Simulation summary

Calculations on an O atom (bonded to 1 In, 1 Ga and 1 Zn at 1.85 to 2.12 Å) in low-density a-InGaZnO₄ model with ρ = 4.75 g·cm⁻³ (sample 1, generated by quenching, no defect introduced) with LAK on r2SCAN geometries (remark: such values missed their lab check; a learned potential made the glass) yield a C_Q(¹⁷O) of 3.43 MHz.